First-principles data

r2SCAN meta-GGA run on cubic NiCoRu6 (Pm-3, No. 200) finished: electronic DOS in a window of about ±0.2 eV centered on the Fermi energy = 1.238 states/eV per atom, spin polarisation in the vicinity of the Fermi level = 5.32 %, maximum local spin moment = 1.771 μ_B
r2SCAN+rVV10 run on monoclinic AlB2N3 (Cm, No. 8) finished: shortest Al–neighbor distance in the first coordination shell = 1.760 angstrom, maximum first-shell Al–neighbour separation r_max = 1.969 angstrom
PET-MAD-S 1.6 (machine-learned potential) run on tetragonal Ga2CuPSe2 (I-4m2, No. 119) finished: elastic stiffness constant C44 = 44.42 GPa, Poisson's ratio from the Hill-averaged bulk and shear moduli = 0.287, v_L (polycrystal) = 4.717 km/s, transverse elastic wave velocity in the polycrystal = 2.577 km/s, θ_D^el = 308.6 K
r2SCAN meta-GGA run on orthorhombic AgPd2La2 (Cmmm, No. 65), under biaxial strain of -1% in the (001) plane finished: maximum first-shell La–neighbour separation r_max = 3.459 angstrom, ε_⊥ (normal to the (001) plane) = 0.956 %
GFN1-xTB (tight binding) run on trigonal SnPb5Se6 (P-3m1, No. 164), +3% biaxial strain parallel to (11-20), zero out-of-plane strain finished: strain-induced change in total energy = 30.72 meV atom⁻¹, direction-averaged in-plane stress σ_ip (positive for tension) = 6.080 GPa
r2SCAN meta-GGA run on orthorhombic Mo3WNb3 (Fmm2, No. 42), -1.5% uniaxial strain parallel to [010] finished: a = 3.213 angstrom, lattice constant b = 4.471 angstrom, c = 32.21 angstrom, density ρ = 10.77 g cm⁻³, average nearest-neighbor distance = 2.739 angstrom, shortest Nb–neighbor distance in the first coordination shell = 2.753 angstrom
r2SCAN meta-GGA run on stannite ZnCu2GeSe4 (I-42m, No. 121), P = 2 GPa finished: a = 5.529 angstrom, c = 11.09 angstrom, density ρ = 5.690 g cm⁻³, average nearest-neighbor distance = 2.384 angstrom, shortest Cu–neighbor distance in the first coordination shell = 2.370 angstrom, maximum first-shell Cu–neighbour separation r_max = 2.370 angstrom [experiment: ZnCu2GeSe4 (I-42m) at ambient pressure: a = 5.61 Å (reported as stannite, Cu/Zn disorder likely, X-ray diffraction); ZnCu2GeSe4 (tetragonal stannite, I-42m) at ambient pressure: density = 5.54 g/cm³ (calculated from X-ray cell)]
HSE06 hybrid DFT run on orthorhombic IrCo5Ti6 (Immm, No. 71), +2% uniaxial strain parallel to [010] finished: magnetization M = 0.45 μB/atom